Crystal & System & Method & Remark & Result \\
\hline
CsCl-type LiTl(111)/rhombohedral Bi4Se3(0001) interface & - & r2SCAN+rVV10 & - & W_sep 0.77 J/m²; minimum atom–atom distance between film and substrate 2.50 Å; contact potential Vc -1.84 eV \\
orthorhombic CrSBr(001)/orthorhombic PbO(100) junction & - & r2SCAN+rVV10 with HSE06 band edges & - & valence band offset of CrSBr with respect to PbO -0.85 eV; conduction band offset of CrSBr with respect to PbO -2.02 eV \\
orthorhombic Sc2Te3(001)/cubic BAs(110) interface & - & r2SCAN+rVV10 & - & W_sep 0.35 J/m²; minimum atom–atom distance between film and substrate 2.31 Å; interfacial dipole -0.16 eV \\
rhombohedral La4Ti3O12(10-14)/orthorhombic BaTiO3(100) interface & - & r2SCAN+rVV10 & - & W_sep 1.67 J/m²; minimum atom–atom distance between film and substrate 1.84 Å; interfacial dipole -0.78 eV \\
Hf3Si2/Si(100) Schottky junction, with Ga segregated at the interface & - & DFT-r2SCAN & - & interfacial energy 1.05 J/m² \\
monolayer SnO on Ti(11-20) & - & r2SCAN+rVV10 & the sheet didn't stay whole & unrelaxed separation energy per unit area 2.747 J/m²; interfacial spacing 2.237 Å; WF of the contact 3.316 eV; vacuum level shift on adding the 2D layer 0.573 eV \\
B in place of Si at the interface of TiN(111) on 4H-SiC(0001) & 3.05×10¹⁴ per cm² & DFT-r2SCAN & the Fermi level reaches a band edge; an idealized interface; this method failed its lab check on Si and Ge & n-type SBH modulation by the interfacial dopant, relative to the undoped contact 0.91 eV \\
ScRh/BP(110) Schottky junction & - & DFT-r2SCAN & - & interfacial energy 1.21 J/m² \\